CoFe2Cu3 (space group Pm), at 4 GPa; DFT-PBEsol; longest Fe bond length in the first coordination shell: 2.606 Å; ΔV/V: -2.115 %
Fe5Co2Ni (space group Cmm2); DFT-PBEsol; longest Fe bond length in the first coordination shell: 2.437 Å